The (110) surface of fergusonite YNbO4 (C2/c) (ending in YO over O) was studied in r2SCAN, where its shift of the outer O atoms toward the vacuum, relative to the slab midplane equals 0.16 Å and its shift of the outer Y atoms toward the vacuum, relative to the slab midplane equals -0.31 Å. the orthorhombic dipotassium trisulfide(010) surface (Cmc21) (top layer S, then 2 S) was studied in r²SCAN+rVV10, where its shift of the outer S atoms toward the vacuum, relative to the slab midplane equals 0.02 Å. the pyrite-type zinc diselenide(100) surface (top layer Se, then Zn) was studied in r2SCAN, where its shift of the outer Se atoms toward the vacuum, relative to the slab midplane equals 0.11 Å. Within r2SCAN, the monoclinic C3 Nb2 Ta1(10-1) surface (C2/m) (top layer C3 Nb2 Ta1, then C3 Nb2 Ta1) is found to have a shift of the outer C atoms toward the vacuum, relative to the slab midplane of 0.05 Å, a shift of the outer Nb atoms toward the vacuum, relative to the slab midplane of -0.13 Å and a shift of the outer Ta atoms toward the vacuum, relative to the slab midplane of -0.14 Å. The (001) surface of LaBiIn2Se4 (P2/m) (ending in half a plane of In over 2 Se) was studied in r²SCAN+rVV10, where its shift of the outer In atoms toward the vacuum, relative to the slab midplane equals -0.29 Å. Within r2SCAN, the tetragonal B1 La2 Pd4 Pt2(101) surface (I4/mmm) (top layer LaPd2Pt, then B) is found to have a shift of the outer Pt atoms toward the vacuum, relative to the slab midplane of -0.09 Å, a shift of the outer La atoms toward the vacuum, relative to the slab midplane of 0.20 Å and a shift of the outer Pd atoms toward the vacuum, relative to the slab midplane of -0.09 Å. Within r²SCAN+rVV10, the (001) surface of Rb2AgAsS4 (P-1) (ending in Ag over 2 S) is found to have a shift of the outer Ag atoms toward the vacuum, relative to the slab midplane of -0.93 Å. The (101) surface of Y5Pt2Sb (I4/mcm) (ending in half a plane of Y over Y and Pt) was studied in r2SCAN, where its shift of the outer Y atoms toward the vacuum, relative to the slab midplane equals -0.16 Å. the monoclinic Mn(H2PO4)2·2H2O(11-1) surface (P21/c) (top layer H, then half a plane of O, O, H, P, H, H2O, O, half a plane of O, H, H, O, O and O) was studied in r²SCAN+U+rVV10, where its shift of the outer H atoms toward the vacuum, relative to the slab midplane equals 0.26 Å. the orthorhombic titanium(001) surface (Fmmm) (top layer Ti, then Ti) was studied in r2SCAN, where its shift of the outer Ti atoms toward the vacuum, relative to the slab midplane equals -0.17 Å. the monoclinic Pt1 Se4 Sn1(100) surface (C2/m) (top layer Se, then Se and PtSn) was studied in r²SCAN+rVV10, where its shift of the outer Se atoms toward the vacuum, relative to the slab midplane equals 0.00 Å. Within r2SCAN, the zinc-blende beryllium selenide(110) surface (top layer BeSe, then BeSe) is found to have a shift of the outer Be atoms toward the vacuum, relative to the slab midplane of -0.42 Å and a shift of the outer Se atoms toward the vacuum, relative to the slab midplane of 0.11 Å. Within r2SCAN, the (111) surface of Pd2MnIn (Fm-3m) (ending in half a plane of Mn over Pd) is found to have a shift of the outer Mn atoms toward the vacuum, relative to the slab midplane of -0.23 Å. the monoclinic Ag2 Ba5(001) surface (C2/c) (top layer BaAg, then Ba) was studied in r2SCAN, where its shift of the outer Ag atoms toward the vacuum, relative to the slab midplane equals -0.32 Å and its shift of the outer Ba atoms toward the vacuum, relative to the slab midplane equals -0.09 Å. The (001) surface of CaPtGa2 (Cmcm) (ending in Ga over CaPt) was studied in r2SCAN, where its shift of the outer Ga atoms toward the vacuum, relative to the slab midplane equals -0.08 Å. the full-Heusler Pd2MnGe(111) surface (top layer half a plane of Ge, then Pd) was studied in r2SCAN, where its shift of the outer Ge atoms toward the vacuum, relative to the slab midplane equals -0.23 Å. Within r2SCAN, the monoclinic Cu2 Se2 Si1 Te2 Zn1(100) surface (C2) (top layer half a plane of Cu, then Te) is found to have a shift of the outer Cu atoms toward the vacuum, relative to the slab midplane of -1.15 Å. Within r2SCAN, the (001) surface of Y4Zr3O12 (P-1) (ending in 2 O over Zr) is found to have a shift of the outer O atoms toward the vacuum, relative to the slab midplane of -0.04 Å. the tetragonal Mn3 Pt1(101) surface (I4/mmm) (top layer half a plane of Mn, then Mn and Pt) was studied in r2SCAN, where its shift of the outer Mn atoms toward the vacuum, relative to the slab midplane equals -0.04 Å. the monoclinic Ca2 Ir1 O6 Y1(010) surface (P21/c) (top layer O, then O and Ca) was studied in r2SCAN, where its shift of the outer O atoms toward the vacuum, relative to the slab midplane equals -0.36 Å. the orthorhombic Ba1 In5 Rh2(100) surface (Immm) (top layer Ba1 In5 Rh2, then Ba1 In5 Rh2) was studied in r2SCAN, where its shift of the outer Rh atoms toward the vacuum, relative to the slab midplane equals -0.24 Å and its shift of the outer Ba atoms toward the vacuum, relative to the slab midplane equals -0.02 Å. The (100) surface of LaAu2(SO4)4 (C2/m) (ending in 2 O over 2 O) was studied in r2SCAN, where its shift of the outer O atoms toward the vacuum, relative to the slab midplane equals 0.01 Å. The (101) surface of HgBeTe2 (I-42d) (ending in half a plane of Te over Hg) was studied in r²SCAN+rVV10, where its shift of the outer Te atoms toward the vacuum, relative to the slab midplane equals 0.02 Å. Within r2SCAN, the orthorhombic Au7 Rb3(001) surface (Cmmm) (top layer half a plane of Rb2Au, then 2 Au) is found to have a shift of the outer Rb atoms toward the vacuum, relative to the slab midplane of -0.29 Å and a shift of the outer Au atoms toward the vacuum, relative to the slab midplane of 0.10 Å.